Simulation summary

According to transition-state theory on r²SCAN+rVV10, the reaction [C5H7O2]* + Ru(cymene)(chd) → [C5H7O2]Ru(cymene)* + chd (Ru(cymene)(chd) = (1,3-cyclohexadiene)(p-cymene)ruthenium) at a full inhibitor layer of acetylacetone (enol) (bound by Hacac → C5H7O2* + ½ H2; 3.4 per nm²) on bare TiN(100) surface (1.78 nm² periodic slab, gas held at 10 Pa) (remark: not checked against measurements; from a constrained structure, not a true saddle; its electronic state is in doubt; with estimated vibrations) has an Arrhenius activation energy Ea with the adsorbed state as initial state, T = 250 °C of 5.38 eV, a lg(A/s⁻¹) for the forward reaction of the adsorbed reactant, T = 250 °C of 12.6 and a log10(k/s⁻¹) from the adsorbed state at 250 °C of -39.3.
According to transition-state theory on HSE06-D3(BJ)//r²SCAN+rVV10, the reaction [C8H17S]* + Hf(NMe2)4 → NMe2* + [C8H17S]Hf(NMe2)3 (Hf(NMe2)4 = tetrakis(dimethylamido)hafnium) at a full inhibitor layer of 1-octanethiol (bound by OctSH + OH* → C8H17S* + H2O; 4.2 per nm²), less one molecule per cell, on amorphous HfO2 with 6.7 OH/nm² (1.19 nm² periodic slab, gas held at 10 Pa) (remark: not checked against measurements; from a constrained structure, not a true saddle; one patch of a glass that a learned potential made; the products lie above the transition state; with estimated vibrations) has an Arrhenius activation energy Ea with the adsorbed state as initial state, T = 250 °C of 0.90 eV, a log10(k/s⁻¹) from the adsorbed state at 250 °C of -1.2, a log10 of the reverse rate constant in s⁻¹ at 250 °C of 12.6 and a log10 of the reactive sticking coefficient at 250 °C of -14.0.
At the transition-state theory on r²SCAN+rVV10 level, the reaction Ta(NtBu)(NMe2)3 → C10H26N4Ta* + H* (by C-H scission; Ta(NtBu)(NMe2)3 = (tert-butylimido)tris(dimethylamido)tantalum) at a full inhibitor layer of aniline (bound by aniline → C6H6N* + ½ H2; 5.4 per nm²), less one molecule per cell, on pristine Cu(111) (1.48 nm² periodic slab, gas held at 10 Pa) (remark: not checked against measurements; with estimated vibrations) shows an Arrhenius activation energy Ea with the adsorbed state as initial state, T = 250 °C of 1.69 eV, a lg(A/s⁻¹) for the forward reaction of the adsorbed reactant, T = 250 °C of 11.1, a log10(k/s⁻¹) from the adsorbed state at 250 °C of -5.2 and a log10 of the reactive sticking coefficient at 250 °C of -19.3.
At the transition-state theory on ωB97M-V//r²SCAN+rVV10 level, the reaction Hf(MeCp)2Me(OMe) → Hf(MeCp)2(OMe)* + Me* (opening one of the surface's Si-O bonds; Hf(MeCp)2Me(OMe) = methoxo(methyl)bis(methylcyclopentadienyl)hafnium) on dried a-SiO2 substrate with strained Si exposed at the surface and free OH at 1.4 groups/nm² (1.45 nm² periodic slab, gas held at 10 Pa) (remark: r2SCAN+rVV10 missed its lab check on sticking probabilities; a higher saddle may lie on the way; one patch of a glass that a learned potential made; the slab has a lower form) shows an Arrhenius activation energy Ea with the adsorbed state as initial state, T = 250 °C of 0.90 eV, a log10(k/s⁻¹) from the adsorbed state at 250 °C of 4.2, a log10 of the reverse rate constant in s⁻¹ at 250 °C of -8.7 and a log10 of the reactive sticking coefficient at 250 °C of 0.0.